DFT results

r²SCAN+rVV10 gives atomic N adsorbed on Si(111), with one CH3 on each top Si atom (θ = 0.87 nm⁻²) (remark: a bond of the surface opens) a closest bonding distance of adsorbate N to surface Si of 1.73 Å.

vdW-DF2 predicts that NH2 on unpassivated CoSi2(111), Si-Co-Si trilayer-terminated (non-dissociative adsorption, θ = 0.91 nm⁻²) has a closest bonding distance of adsorbate N to surface Si of 1.80 Å.

rev-vdW-DF2 gives adsorbed NO on the Mo–Si-terminated t-MoSi2(110) surface (t = tetragonal) (remark: some starts fell apart, so it may be short-lived) a shortest interfacial N–Si bond, adsorbate N to surface Si of 1.81 Å, a shortest interfacial N–Mo bond, adsorbate N to surface Mo of 2.06 Å, a shortest interfacial O–Si bond, adsorbate O to surface Si of 1.81 Å, a shortest interfacial O–Mo bond, adsorbate O to surface Mo of 2.15 Å and a nitrogen–oxygen bond length in the adsorbate of 1.52 Å.

rev-vdW-DF2 gives atomic N adsorbed on Ni/Si-terminated NiSi(010) (axes b < a < c) a shortest interfacial N–Si bond, adsorbate N to surface Si of 1.74 Å and a shortest interfacial N–Ni bond, adsorbate N to surface Ni of 2.00 Å.

rev-vdW-DF2 predicts that adsorbed CH3N on Si-terminated tetragonal WSi2(112) has a shortest interfacial N–Si bond, adsorbate N to surface Si of 1.80 Å, a shortest interfacial N–W bond, adsorbate N to surface W of 2.24 Å, a carbon–hydrogen bond length in the adsorbate of 1.10 Å and a carbon–nitrogen bond length in the adsorbate of 1.48 Å.

rev-vdW-DF2 predicts that CH3NCH2 on Si-terminated MnP-type RhSi(011), axes b < a < c has a shortest interfacial N–Si bond, adsorbate N to surface Si of 1.91 Å, a max. C-H bond length (adsorbate) of 1.10 Å and a max. C-N bond length (adsorbate) of 1.47 Å.

rev-vdW-DF2 predicts that SiClN(C(CH3)(NCH(CH3)2))(CH(CH3)2) adsorbed on the (100) surface of CoSi terminated by both Co and Si has a shortest interfacial N–Si bond, adsorbate N to surface Si of 1.96 Å, a shortest interfacial H–Co bond, adsorbate H to surface Co of 1.81 Å, a shortest interfacial Si–Co bond, adsorbate Si to surface Co of 2.22 Å, a shortest Si_ads–Si_surf distance of 2.57 Å, a shortest interfacial Cl–Co bond, adsorbate Cl to surface Co of 2.56 Å and a r_max(C–C), adsorbate-internal bonds of 1.53 Å.

r²SCAN+rVV10 predicts that SiH2(NEt2)2 adsorbed on dried amorphous SiO2, with strained, exposed Si and 1.4 free OH per nm² (non-dissociative adsorption, θ = 0.69 nm⁻²) (remark: one small patch, and a learned potential made the glass; the surface is metastable, as it has a lower form; at best metastable, as a reacted form is lower in r2SCAN+rVV10) has a closest bonding distance of adsorbate N to surface Si of 1.94 Å, a largest change in d(Si–N) from the free to the adsorbed molecule of 0.146 Å, a largest change in d(C–N) from the free to the adsorbed molecule of 0.066 Å and a largest change in d(Si–H) from the free to the adsorbed molecule of -0.023 Å.